Calculated properties

| crystal | symmetry | case | functional | remark | result |
|---|---|---|---|---|---|
| IrAgCu3 | Cm | +1.2% biaxial strain in the (001) plane | PET-OMAD-S (machine-learned potential) | without LO-TO splitting | highest-frequency Γ mode without LO–TO splitting 245 cm-1 |
| Mg2CdHg4Se7 | R3m | - | optB88-vdW | doubtful: it includes the strain energy of another functional's geometry | ΔHf -0.53 eV per atom |
| BeCdSn2P4 | I-4 | - | r2SCAN | - | compression modulus 72 GPa |
| Mg6Se5O | P31m | - | PBEsol | doubtful | orientationally averaged effective hole mass (harmonic average) 0.589 m0 |
| CsAuZnSe2 | Cmme | +1.12% shear strain between [001] and [100] | PBEsol | - | strain energy 0.143 meV/atom; shear stress σs 0.146 GPa |
| NaAgSe | F-43m | - | PET-OMat-S (machine-learned potential) | without LO-TO splitting | highest-frequency Γ mode without LO–TO splitting 185 cm-1 |
| NbCoRuSi2 | I-4m2 | - | LDA | - | D(E) averaged from about 0.2 eV below to about 0.2 eV above EF 0.622 states/eV per atom |
| CaAg2In | Fm-3m | - | PBEsol | without LO-TO splitting | highest-frequency Γ mode without LO–TO splitting 203 cm-1 |
| InAlSe3 | Cc | - | PBEsol | - | Voigt–Reuss–Hill shear modulus 16.14 GPa; Young's modulus (Voigt–Reuss–Hill average) 40.30 GPa; Poisson's ratio (Voigt–Reuss–Hill average) 0.249; polycrystalline longitudinal elastic wave velocity vl 3.199 km s⁻¹; isotropic aggregate VS 1.850 km s⁻¹ |
| LaAlO3 | Imma | - | PBEsol | - | maximum phonon frequency at Γ (simulation cell) 751.8 cm-1 |
| GaSiO3 | P-31m | - | DSH | - | computed smallest valence-to-conduction band gap at the same k-point 7.000 eV |
| Ba2CaSnSe2S2 | P2/m | - | PBEsol | - | ΔHf -1.65 eV per atom |
| ordered Mg0.25Cd0.25Zn0.5Se0.5S0.5 | C2 | -2.25% biaxial strain in the (001) plane | HISS | without LO-TO splitting | highest-frequency Γ mode without LO–TO splitting 375 cm-1 |
| CaTiTeO6 | P312 | - | HSE06 | - | computed bandgap energy 4.27 eV |
| NiGe | P6/mmm | - | r2SCAN+SOC | - | D(E) averaged from about 0.2 eV below to about 0.2 eV above EF 0.606 states/eV per atom |
| ordered BeGeP1.5Sb0.5 | C2 | - | PBEsol | without LO-TO splitting | highest-frequency Γ mode without LO–TO splitting 600 cm-1 |